{"formula": "Ba2CuO3", "sg": "Immm, No. 71", "case": "neutral oxygen vacancy (next to 2 Cu), 30-atom host supercell, chemical potentials taken from the elemental phases", "xc": "PBEsol", "formation enthalpy [eV]": 2.23}
{"formula": "trinickel tetrasulfide (Ni3S4)", "sg": "I41/amd, No. 141", "case": "neutral nickel on the sulfur site, S-rich limit, 28-atom supercell", "xc": "PBEsol", "formation enthalpy [eV]": 3.37}
{"formula": "HfZrN2", "sg": "P-6m2, No. 187", "case": "neutral interstitial hydrogen, 36-atom host supercell, chemical potentials taken from the elemental phases", "xc": "PBE", "remark": "doubtful: it includes the strain energy of another functional's geometry", "formation enthalpy [eV]": 0.73}
{"formula": "ZnCr2O4", "sg": "I41/amd", "case": "neutral Li interstitial, 28-atom cell, from the pure elements", "xc": "r²SCAN", "remark": "doubtful: it includes the strain energy of another functional's geometry", "formation enthalpy [eV]": 1.35}
{"formula": "Al2PAs", "sg": "Pmn21, No. 31", "case": "neutral interstitial hydrogen, 32-atom host supercell, chemical potentials taken from the elemental phases", "xc": "r²SCAN", "remark": "doubtful: it includes the strain energy of another functional's geometry", "formation enthalpy [eV]": 2.33}
{"formula": "Zn4Te3S", "sg": "P-43m, No. 215", "case": "neutral zinc vacancy, 32-atom host supercell, chemical potentials taken from the elemental phases", "xc": "PET-OMat-S (machine-learned potential)", "formation enthalpy [eV]": 2.01}
{"formula": "calcite-type GaBO3", "sg": "R-3c", "case": "neutral H interstitial, 40-atom cell, from the pure elements", "xc": "PBEsol", "formation enthalpy [eV]": 2.91}
{"formula": "GaAlP2", "sg": "P-4m2, No. 115", "case": "neutral interstitial hydrogen, 32-atom host supercell, chemical potentials taken from the elemental phases", "xc": "PBE+D3(BJ)", "remark": "doubtful: it includes the strain energy of another functional's geometry", "formation enthalpy [eV]": 1.93}
{"formula": "Al4P3As", "sg": "I-42m", "case": "neutral P-on-As antisite, under -0.5% of biaxial strain in the (001) plane, 40-atom cell, from the pure elements", "xc": "PBEsol", "formation enthalpy [eV]": -0.30}
{"formula": "delta-hafnium nitride", "case": "neutral nitrogen vacancy, Hf-rich limit, 32-atom supercell", "xc": "PBEsol", "formation enthalpy [eV]": -0.38}
{"formula": "CdHgSSe", "sg": "R3m", "case": "neutral H interstitial, 28-atom cell, from the pure elements", "xc": "LDA", "formation enthalpy [eV]": 1.02}
{"formula": "Ga4TeSe2S", "sg": "P3m1", "case": "neutral Se-on-S antisite, 32-atom cell, from the pure elements", "xc": "PET-OMat-S+D3(BJ) (machine-learned potential)", "formation enthalpy [eV]": 0.19}
{"formula": "GeSi13", "sg": "R3m, No. 160", "case": "neutral silicon vacancy (site 10 of 13), Si-rich limit, 42-atom supercell", "xc": "PET-OMat-S (machine-learned potential)", "formation enthalpy [eV]": 3.53}
{"formula": "W4Se5Te3", "sg": "P3m1, No. 156", "case": "neutral interstitial tellurium, 36-atom host supercell, chemical potentials taken from the elemental phases", "xc": "rev-vdW-DF2", "remark": "doubtful: it includes the strain energy of another functional's geometry", "formation enthalpy [eV]": 3.53}
{"formula": "HfZrTiN3", "sg": "P3m1", "case": "neutral Hf vacancy, 24-atom cell, from the pure elements", "xc": "PET-OMat-S (machine-learned potential)", "formation enthalpy [eV]": 2.84}
{"formula": "Cs2Rb2Cl3Br", "sg": "Pmm2, No. 25", "case": "neutral chlorine on the bromine site, +0.8% biaxial strain in the (100) plane ({110} in the parent tetragonal cell), 32-atom supercell, referenced to the pure elements", "xc": "r²SCAN", "remark": "doubtful: it includes the strain energy of another functional's geometry", "formation enthalpy [eV]": -0.25}